Computed values

- MoVS$_{3}$Se (P3m1, No. 156), phosphorus incorporated on the selenium sublattice ($\mathrm{P_{Se}}$), substituted fraction x = 1/4: vdW-DF2 (remark: doubtful) total spin magnetic moment of the cell 3.269 Bohr magnetons
- CsRbSnBr$_{6}$ (F$\bar{4}$3m, No. 216): DFT (PBE) formation energy from the elements -1.34 eV atom⁻¹
- Si$_{4}$H, freestanding sheet, F substitution at the outermost H sites: DFT (r2SCAN) calculated VBM–CBM gap 1.02 eV
- cobalt trifluoride(10$\bar{1}$0) (R$\bar{3}$c, No. 167), 4.4 Å thick film: PBE+U (remark: not the ground state) calculated VBM–CBM gap 1.58 eV